DFT results

amorphous In-Ga-Zn-O (In:Ga:Zn = 2:1:2), O atom (bonded to 3 In and 1 Zn at 2.02 to 2.31 Å), defect-free, melt-quenched sample 6 | LAK on r²SCAN geometries (remark: such values missed their lab check; a learned potential made the glass) | ¹⁷O quadrupolar coupling constant C_Q: -2.28 MHz
amorphous GaZnO_x (Ga/Zn = 5/1), O atom (bonded to 3 Ga; 3.36 Å from the defect) at an O vacancy holding one H (charge +1; as H on metal; the missing O was bonded to 3 Ga; nearest metals Ga at 1.7 Å, Ga at 1.8 Å, Ga at 2.6 Å, Ga at 3.3 Å and Ga at 3.4 Å) | LAK on r²SCAN geometries (remark: such values missed their lab check; a learned potential made the glass; includes a lasting rearrangement of the glass) | ¹⁷O quadrupolar coupling constant C_Q: 6.23 MHz
amorphous In-Ga-Zn-O (In:Ga:Zn = 10:1:1), O atom (bonded to 2 In, 1 Ga and 1 Zn at 1.91 to 2.16 Å), defect-free, melt-quenched sample 5 | r²SCAN with semicore states (remark: such values missed their lab check; a learned potential made the glass) | ¹⁷O quadrupolar coupling constant C_Q: 3.61 MHz
amorphous In-Zn oxide (In:Zn = 2:1), O atom (bonded to 2 In and 2 Zn; 3.30 Å from the defect) at an O vacancy (charge 0; the missing O was bonded to 3 In; nearest metals In at 1.3 Å, In at 1.7 Å, In at 3.4 Å, Zn at 3.5 Å and In at 3.5 Å) | HSE06 on r²SCAN geometries (remark: such values missed their lab check; a learned potential made the glass; the structure isn't a minimum in HSE06; it may ionize in a larger cell; includes a lasting rearrangement of the glass) | ¹⁷O quadrupolar coupling constant C_Q: -2.42 MHz
amorphous InGaO_x (In/Ga = 1/2), O atom (bonded to 1 In and 2 Ga; 2.04 Å from the defect) at interstitial H (charge +1; as a hydroxyl; nearest metals Ga at 2.4 Å, In at 2.6 Å, In at 2.7 Å, In at 3.0 Å and Ga at 3.1 Å) | r2SCAN (remark: such values missed their lab check; a learned potential made the glass) | ¹⁷O quadrupolar coupling constant C_Q: 4.64 MHz | electric field gradient asymmetry parameter: 0.34
amorphous In-Ga-Zn oxide (In:Ga:Zn = 3:1:2), O atom (bonded to 2 In and 1 Zn; 3.45 Å from the defect) at an O vacancy (charge +2; the missing O was bonded to 2 In, 1 Ga and 1 Zn; nearest metals In at 2.0 Å, Ga at 2.1 Å, In at 2.6 Å, Zn at 2.8 Å and Zn at 3.2 Å) | HSE06 on r²SCAN geometries (remark: such values missed their lab check; a learned potential made the glass; includes a lasting rearrangement of the glass) | ¹⁷O quadrupolar coupling constant C_Q: 5.43 MHz
amorphous GaZnO_x (Ga/Zn = 1/1), O atom (bonded to 3 Ga; 3.35 Å from the defect) at an O vacancy holding one H (charge +1; as H on metal; the missing O was bonded to 2 Ga and 1 Zn; nearest metals Ga at 1.8 Å, Ga at 2.7 Å, Zn at 3.0 Å, Zn at 3.5 Å and Ga at 3.6 Å) | LAK on r²SCAN geometries (remark: such values missed their lab check; a learned potential made the glass) | ¹⁷O quadrupolar coupling constant C_Q: 5.53 MHz
amorphous InGaO_x (In/Ga = 1/5), O atom (bonded to 1 In and 2 Ga; 3.01 Å from the defect) at an O vacancy holding one H (charge +1; as H on metal; the missing O was bonded to 4 Ga; nearest metals Ga at 1.9 Å, Ga at 2.1 Å, Ga at 2.5 Å, Ga at 2.7 Å and Ga at 3.0 Å) | r2SCAN (remark: such values missed their lab check; a learned potential made the glass; the structure isn't a minimum in HSE06; includes a lasting rearrangement of the glass) | ¹⁷O quadrupolar coupling constant C_Q: 5.34 MHz | electric field gradient asymmetry parameter: 0.58
amorphous InZnO_x (In/Zn = 1/5), O atom (bonded to 1 In and 3 Zn; 2.69 Å from the defect) at an O vacancy holding one H (charge -1; as H on metal; the missing O was bonded to 2 In and 1 Zn; nearest metals In at 1.7 Å, Zn at 1.8 Å, In at 2.6 Å, Zn at 2.8 Å and In at 3.0 Å) | HSE06 on r²SCAN geometries (remark: such values missed their lab check; a learned potential made the glass; it may ionize in a larger cell; metals trap two of the electrons, and in HSE06 such forms are almost never as stable as charge +1) | ¹⁷O quadrupolar coupling constant C_Q: -2.99 MHz
amorphous In-Ga-Zn-O (In:Ga:Zn = 5:1:6), O atom (bonded to 4 Zn; 3.61 Å from the defect) at interstitial H (charge -1; as H on metal; nearest metals Zn at 1.7 Å, In at 1.9 Å, Zn at 2.2 Å, Zn at 3.3 Å and Zn at 3.3 Å) | LAK on r²SCAN geometries (remark: such values missed their lab check; a learned potential made the glass; usually not the lowest form at this charge; the sign means little, as η is near 1) | ¹⁷O quadrupolar coupling constant C_Q: 1.29 MHz
amorphous In-Ga-Zn-O (In:Ga:Zn = 1:2:1), O atom (bonded to 2 Ga and 1 Zn; 3.44 Å from the defect) at an O vacancy holding one H (charge -1; as H on metal; the missing O was bonded to 2 In and 1 Ga; nearest metals Zn at 1.6 Å, Ga at 1.7 Å, In at 2.3 Å, In at 2.5 Å and In at 3.7 Å) | r2SCAN (remark: such values missed their lab check; a learned potential made the glass; metals trap two of the electrons, and in HSE06 such forms are almost never as stable as charge +1) | ¹⁷O quadrupolar coupling constant C_Q: 4.45 MHz | electric field gradient asymmetry parameter: 0.65
amorphous In-Ga-Zn oxide (In:Ga:Zn = 2:3:1), O atom (bonded to 1 In, 2 Ga and 1 Zn; to 2 Ga and 1 Zn without the defect; 3.25 Å from the defect) at an O vacancy (charge +2; the missing O was bonded to 2 In, 1 Ga and 1 Zn; nearest metals In at 2.3 Å, In at 2.6 Å, Zn at 2.7 Å, Ga at 2.7 Å and In at 3.4 Å) | r2SCAN (remark: such values missed their lab check; a learned potential made the glass) | ¹⁷O quadrupolar coupling constant C_Q: -2.76 MHz | electric field gradient asymmetry parameter: 0.63
amorphous In-Ga-Zn oxide (In:Ga:Zn = 1:4:1), O atom (bonded to 2 In and 1 Ga; 2.89 Å from the defect) at an O vacancy (charge 0; the missing O was bonded to 3 Ga; nearest metals Ga at 1.4 Å, Ga at 1.7 Å, Ga at 2.4 Å, Ga at 3.5 Å and In at 3.6 Å) | HSE06 on r²SCAN geometries (remark: such values missed their lab check; a learned potential made the glass) | ¹⁷O quadrupolar coupling constant C_Q: 6.00 MHz
amorphous InGaO_x (In/Ga = 2/1), O atom (bonded to 4 In at 2.18 to 2.38 Å), defect-free, melt-quenched sample 4 | r²SCAN with semicore states (remark: such values missed their lab check; a learned potential made the glass) | ¹⁷O quadrupolar coupling constant C_Q: -3.03 MHz
amorphous In-Ga-Zn-O (In:Ga:Zn = 4:1:1), O atom (bonded to 2 In and 2 Zn; 3.33 Å from the defect) at interstitial H (charge +1; as a hydroxyl; nearest metals In at 2.5 Å, Zn at 2.5 Å, In at 2.6 Å, In at 2.8 Å and In at 3.0 Å) | r2SCAN (remark: such values missed their lab check; a learned potential made the glass) | ¹⁷O quadrupolar coupling constant C_Q: 2.87 MHz | electric field gradient asymmetry parameter: 0.33
amorphous In-Ga-Zn-O (In:Ga:Zn = 2:1:1), O atom (bonded to 2 In, 1 Ga and 1 Zn; 2.71 Å from the defect) at an O vacancy holding one H (charge -1; as H on metal; the missing O was bonded to 1 In and 2 Ga; nearest metals Ga at 1.9 Å, Ga at 2.0 Å, In at 2.3 Å, In at 3.0 Å and Zn at 3.5 Å) | LAK on r²SCAN geometries (remark: such values missed their lab check; a learned potential made the glass; it may ionize in a larger cell; metals trap two of the electrons, and in HSE06 such forms are almost never as stable as charge +1) | ¹⁷O quadrupolar coupling constant C_Q: -2.00 MHz